Simulation summary

| Crystal | Case | Theory | Remark | Result |
|---|---|---|---|---|
| low-density amorphous form of SiO$_2$ | reaction Si-O + H2O → Si-OH + H-O of one molecule with one Si-O bond, at one 1.61 Å bond picked as typical, with the attacked Si bonded to 4 O, and the leaving O to 2 Si at an angle of 146° to the bond | rev-vdW-DF2 on r²SCAN+rVV10 geometries | barely checked against measurements; the glass is a bond-switching model; probably about 0.2 eV too low, to judge by coupled cluster on molecules | barrier height ΔE‡ relative to the infinitely separated molecule and glass 1.13 eV; energy barrier relative to the most stable pre-reaction complex at the bond 1.50 eV |
| PO/Mo(110) | - | r²SCAN+rVV10//rev-vdW-DF2 | the same calculation in rev-vdW-DF2 missed its lab check | reaction energy to form it from the gases H$_2$O, PH$_3$ and H$_2$ -2.53 eV |
| amorphous Al$_2$O$_3$ film surface with an areal OH density of 7.2/nm² | reaction [CHO2]* + MoCl5 → Cl* + [CHO2]MoCl4* at a full inhibitor layer of HCOOH (bound by HCOOH + OH* → CHO2* + H2O; 4.5 per nm²), 1.11 nm² cell, gas at 10 Pa | transition-state theory on optB88-vdW//r²SCAN+rVV10 | not checked against measurements; an unconfirmed saddle; in the adsorbed product the ligand only bridges to the surface; one patch of a glass that a learned potential made; the product can fall back, so it assumes a further step that takes 1 s; the slab has a lower form; with estimated vibrations | log10 of the net rate per site in s⁻¹ at 250 °C, for this reaction in the absence of competing ones -9.1; log10 of the net rate per site in s⁻¹ at 400 °C, for this reaction in the absence of competing ones -10.2; log10 of the net rate per site in s⁻¹ at 550 °C, for this reaction in the absence of competing ones -11.0 |
| Y-substituted polar orthorhombic HfO$_2$ with Y on 18.8% of cation sites and 4.69% of the O sites vacant to compensate it | stress-free, one quasi-random Hf26Y6O61 cell, single domain, axis 1 the long one and 3 along the polarization as counted from fluorite | GGA-PBEsol | not checked against measurements; the polar phase is strongly distorted | d33 -0.9 pm/V; d31 4.1 pm/V; d32 -0.1 pm/V; d15 5.9 pm/V; d24 10.3 pm/V; d$_{33}$,f of a substrate-clamped film along the c axis 0.27 pm/V |
| m-phase Hf$_{0.5}$Zr$_{0.5}$O$_2$ (P21/c) with a titanium content of 6.25% of all cations | clamped to the polar phase's (001) plane at +3% biaxial strain, in its own lowest orientation, one quasi-random Hf15Zr15Ti2O64 cell | r²SCAN+rVV10 | - | effective number of nearest neighbors of Ti 5.3; mean bond length around Ti 1.991 angstrom; effective number of nearest neighbors of Hf 6.7; mean bond length around Hf 2.130 angstrom; effective number of nearest neighbors of Zr 6.6; mean bond length around Zr 2.140 angstrom |
| an isolated pair of neutral Al and Si atoms | lowest electronic state found, relative to the separate atoms | scalar-relativistic CCSD(T) | not checked against measurements | pair interaction energy at an interatomic distance of 0.9 Å 72.29 eV; pair interaction energy at an interatomic distance of 1 Å 49.45 eV; pair interaction energy at an interatomic distance of 1.1 Å 34.78 eV; pair interaction energy at an interatomic distance of 1.2 Å 24.77 eV; pair interaction energy at an interatomic distance of 1.3 Å 17.38 eV; pair interaction energy at an interatomic distance of 1.4 Å 11.70 eV |
| freestanding (100)-oriented HfO$_2$ thin film 4 cation layers thick, cut from the ferroelectric orthorhombic Pca2_1 phase | polar axis c, with 2 H2O taken up on each face per 25 Å² cell | r²SCAN+rVV10 | not checked against measurements | surface stress component parallel to the 5.01 Å lattice vector (positive = tensile) 1.24 N/m; surface stress perpendicular to the 5.01 Å cell edge (tensile positive) -2.45 N/m; absolute value of the shear surface stress τ$_{xy}$ with x parallel to the 5.01 Å lattice vector 0.87 N/m |
| MeNH2 adsorbed on bare Ge(100), with buckled dimers (p(2×2)) | coverage 0.78 per nm², intact | r²SCAN+rVV10 | this method missed its lab check | electronic adsorption energy ΔE$_{ads}$, exothermic negative -1.51 eV |
| (NH$_2$ + H)/AlN(10$\bar{1}$0) at full coverage (one NH$_2$ atop each surface Al, one H atop each surface N) | band of the antisymmetric N-H stretch of weakly hydrogen-bonded NH2 bonded to Al (3 modes per cell) at the reacting site before the step N-H* + Hf(NEtMe)4 → N-Hf(NEtMe)3* + HNEtMe, 0.9 nm² cell | rev-vdW-DF2 | - | harmonic vibrational frequency (intensity-weighted average) 3444 cm⁻¹ |
| wet-chemical scission of the tin silicate model compound Sn(OH)$_3$–OSi(OH)$_3$ at its Sn–O bond by aqueous H$_2$O$_2$ along a pathway that conserves the O–O bond | 3 further explicit waters, etchant at 1 mol/L, a path on which the metal first binds the new group | LC-ωPBE-D3(BJ)/SMD//B3LYP-D4 | this method missed its lab check; includes the metal's uptake of water; the metal may hold too few waters; forms with a further bridge, which can be much lower, were left out | free energy of the pre-reaction complex with respect to the isolated reactants at 25 °C -35.3 kJ/mol; relative Gibbs energy of TS1 (Sn-O formation, 25 °C, separated reactants taken as zero) -11.4 kJ/mol; free-energy difference at 25 °C (first intermediate, with the bond intact and a non-water entering group attached to the metal, minus separated reactants) -23.2 kJ/mol; relative Gibbs energy of TS2 (2 H transfers, 25 °C, separated reactants = 0) 3.9 kJ/mol; relative Gibbs energy ΔG of INT2 (bond uncleaved, incoming non-water group bound to the metal, 25 °C, separated reactants as zero) -4.4 kJ/mol; ΔG‡ for Sn-O bond cleavage via TS3 measured from the separated reactants at 25 °C 19.2 kJ/mol |
| reduced-density amorphous InGaZnO$_4$ (ρ = 5.53 g cm⁻³) | O atom (bonded to 1 In, 1 Ga and 1 Zn; 2.82 Å from the defect) at an O vacancy holding two H (charge 0; as two H on metals; the missing O was bonded to 1 In and 2 Ga; nearest metals Ga at 1.6 Å, In at 2.2 Å, Ga at 2.5 Å, Zn at 2.9 Å and Ga at 3.6 Å) | r²SCAN | such values missed their lab check; a learned potential made the glass | C_Q(¹⁷O) -4.39 MHz; electric field gradient asymmetry parameter 0.51 |
| bare Cu(111) | reaction Hf(OiPr)4 → C12H27HfO4* + H* (by C-H scission; Hf(OiPr)4 = tetraisopropoxohafnium) at a full inhibitor layer of butanethiol (bound by BuSH → C4H9S* + ½ H2; 6.1 per nm²), 1.48 nm² cell, gas at 10 Pa | transition-state theory on r²SCAN+rVV10 | not checked against measurements; a surface atom is drawn up, over an unknown barrier; from a constrained structure, not a true saddle; with estimated vibrations | Arrhenius activation energy E$_a$ with the adsorbed state as initial state, T = 250 °C 3.57 eV; log10 A (s⁻¹), reaction from the adsorbed state, 250 °C 11.9; log10 of the surface reaction rate constant relative to the adsorbed state, k in s⁻¹, T = 250 °C -22.4; lg of the reactive collision probability at the surface at 250 °C -36.8 |
| dissociation of adsorbed SiClF into SiCl* and F* on Si-terminated CoSi$_2$(111) | - | rev-vdW-DF2 | not checked against measurements | reaction energy with each species adsorbed separately 0.21 eV |
| organosilicate glass (SiCOH) with one methyl group to each Si (modelled as Si22C22O33H66) | one He atom, at one cell's bottleneck, centred 1.64 Å from the nearest atom of the undisturbed glass, closest contact He to H 2.29 Å, at the transition state | r²SCAN+rVV10 | the glass is a bond-switching model; the top is approximate, as no saddle converged | Bader charge on He -0.02 e; largest single-atom displacement of the glass network 1.03 angstrom; strain energy E$_{strain}$ of the host glass 0.07 eV |
| gas-phase reaction BiH2(OMe) → BiH2 + OMe | - | a collision-limit estimate on ωB97M-V//PBE0-D3(BJ) | not checked against measurements | log10 of the upper-bound first-order rate constant (s⁻¹) in the high-pressure limit at 200 °C -6.5; log10 of the upper-bound first-order rate constant (s⁻¹) in the high-pressure limit at 300 °C -2.2; log10 of the upper-bound first-order rate constant (s⁻¹) in the high-pressure limit at 400 °C 0.8 |
| an adlayer of atomic Ru on Ru/Si-terminated CsCl-type RuSi(110) | 0.97 nm² cell | r²SCAN+rVV10//rev-vdW-DF2 | not checked against measurements; lies above a mixture of thinner and denser layers in rev-vdW-DF2; may include the slab's own magnetism; the program warned about an electronic state | average formation energy per adsorbate at a coverage of 8.2 nm⁻², relative to bulk Ru 1.19 eV |